Task: estimate the MACE-MPA-0 (machine-learned potential) result for CoPt8 (space group I4/mmm) (remark: without LO-TO splitting).
Answer: maximum zone-center phonon frequency (no LO-TO splitting) 173 cm⁻¹

Task: estimate the DFT (PBEsol) result for the (1 0 0) facet of perovskite GaLuO3 (space group Pnma, no. 62) (8.3 Å thick layer).
Answer: VBM depth below vacuum 6.21 eV

Q: What does vdW-DF3-opt1 give for the (1 0 0) facet of Cu2Se3Si (space group Cmc21, no. 36) (17.2 Å thick layer) (remark: doubtful: it includes the strain energy of another functional's geometry)?
A: The specific surface energy is 0.33 J m-2.

Task: estimate the DFT (r2SCAN) result for Fe_Cu in γ-CuTi (1 of 16 replaced).
Answer: density of states within about 0.4 eV of the Fermi energy 0.626 states/eV per atom, DOS spin polarization near EF -6.38 %, M_tot per cell 1.445 μ_B and largest atomic spin magnetic moment 2.158 μ_B

Q: What does vdW-DF-cx+U give for nickel monoboride (space group Cmcm, no. 63)?
A: The density of states within about 0.4 eV of the Fermi energy is 0.262 states/eV per atom.

Task: estimate the hybrid DFT (HSE06) result for a neutral Sr-on-Sc antisite in Sr2ScZrO6 (space group P21/c) (40-atom cell, from the pure elements) (remark: doubtful: it includes the strain energy of another functional's geometry).
Answer: defect formation enthalpy ΔHf 6.91 eV

Task: estimate the r2SCAN+D3(BJ) result for P_S in S2Se2VZr (space group P-3m1, no. 164) (1 of 8 replaced) (remark: doubtful: the cells may differ in a second way, such as a distortion that only some of them made, so their differences needn't come from the stated change).
Answer: unit-cell edge length a 3.588 Å, c 11.50 Å and ΔV/V (per-atom volumes) -1.091 %

Task: estimate the MS0 result for A15 PdV3.
Answer: density of states within about 0.4 eV of the Fermi energy 1.188 states/eV per atom

Task: estimate the DFT (PBEsol) result for ordered Sc0.5In0.5N (space group Pmc21, no. 26).
Answer: computed band-gap energy 1.72 eV

Q: What does DFT (LDA) give for a two-dimensional (2D) nanosheet of Bi2Po2S (space group R-3m, no. 166) (2-layer)?
A: The hole eff. mass (directional harmonic avg.) is 0.168 m₀.

Q: What does SevenNet-0 (machine-learned potential) give for neutral Cd_i in ordered Cd0.25Zn0.75O (space group P21, no. 4) (32-atom cell, chemical potentials of the pure elements)?
A: The defect formation enthalpy ΔHf is 2.10 eV.

Q: What does DFT (r2SCAN) give for Al_Ge (site 1 of 2) in CuGe2InO6 (space group R3, no. 146) (1 of 8 replaced)?
A: The density of states within about 0.4 eV of the Fermi energy is 0.663 states/eV per atom.

Task: estimate the DFT (r2SCAN) result for the (0 1 0) facet of ordered AlAs0.6Sb0.4 (space group Imm2, no. 44) (10.4 Å thick layer).
Answer: CBM depth below vacuum 4.44 eV

Task: estimate the hybrid DFT (HSE06) result for SrI2-type europium(II) iodide.
Answer: total magnetic moment per atom 2.33 μB/atom

Q: What does hybrid DFT (HSE06) give for the (100) surface of ScTaO4 (space group Pmn21) (7.8 Å film)?
A: The VBM depth below vacuum is 8.44 eV.

Q: What does DFT (r2SCAN) give for neutral V_As in AsBa2SbZn (space group P21/m, no. 11) (30-atom cell, chemical potentials of the pure elements)?
A: The defect formation enthalpy ΔHf is 2.75 eV.

Q: What does DFT (PBEsol) give for Ta_Hf in HfNiPt2 (space group P4/mmm, no. 123) (1 of 8 replaced)?
A: The density of states within about 0.4 eV of the Fermi energy is 0.477 states/eV per atom.

Task: estimate the r2SCAN+SOC result for neutral V_Sb in Sb3Sc10Sn3 (space group P-62m, no. 189) (32-atom cell, chemical potentials of the pure elements) (remark: doubtful: it includes the strain energy of another functional's geometry).
Answer: defect formation enthalpy ΔHf 4.17 eV

Task: estimate the MACE-MPA-0 (machine-learned potential) result for a neutral O interstitial in BaMgAu2Zn2 (space group C2/m) (24-atom cell, from the pure elements).
Answer: defect formation enthalpy ΔHf -2.97 eV

Task: estimate the DFT (PBEsol) result for neutral V_P (site 2 of 5) in Al3Ga3P5Sb (space group Cm, no. 8) (36-atom simulation cell).
Answer: average outward relaxation of the first-neighbor shell around the defect -0.130 Å and largest atomic shift in the host crystal 0.527 Å

Q: What does hybrid DFT (HSE06) give for FeCo5Ga4 (space group P4/mmm)?
A: The computed band-gap energy is 0.00 eV.

Task: estimate the MACE-MPA-0 (machine-learned potential) result for ZnSiP2 (space group C2).
Answer: elastic modulus C44 54.59 GPa, polycrystalline Poisson's ratio ν (Hill average) 0.304, longitudinal sound speed in the polycrystalline material 6.540 km/s, vt (polycrystal) 3.472 km/s and θD^el 428.5 K
As measured, ZnSiP2 (I-42d) has a Debye temperature of 445.2 K (calorimetric, extrapolated to 0 K).

Task: estimate the DFT (r2SCAN) result for Ge_Bi in rhombohedral bismuth (space group R-3m, no. 166) (1 of 32 replaced).
Answer: unit-cell edge length a 4.488 Å, c 12.55 Å, average distance from the dopant site to its 6 nearest neighbors 3.205 Å and ΔV/V (per-atom volumes) -0.855 %

Task: estimate the DFT (PBEsol) result for Ga_Ir in IrMo3 (space group Pm-3n, no. 223) (1 of 8 replaced).
Answer: density of states within about 0.4 eV of the Fermi energy 0.982 states/eV per atom